crystal  symmetry  case  functional  result
Sn2CuSb3  #9  external pressure of 2 GPa  DFT-r2SCAN  density of states within about 0.4 eV of the Fermi level 0.111 states/eV per atom
SnAgGe2Te4  #10  -  PET-OMat-S (machine-learned potential)  bulk modulus 48 GPa
Ag3ScAs2O8  #12  biaxially strained by +0.8% in the (100) plane  DFT-PBEsol  calculated band gap 0.7 eV
NaLiScSbS4  P2/m  -  DFT-HSE06  calculated band gap 2.1 eV
cubic perovskite cesium magnesium fluoride  -  I4/mcm starting geometry  DFT (LDA)  energy relative to the Pm-3m structure -0.02 meV/atom
AlGaMn2  #123  -  DFT-PBEsol  formation energy -0.1 eV/atom
CuIrSnSe4  Imma  -  PBE0  calculated band gap 1.6 eV
NaLaTl2I6  R3  -  optPBE-vdW  lowest optical phonon at the zone centre (negative if imaginary) 24.44 cm⁻¹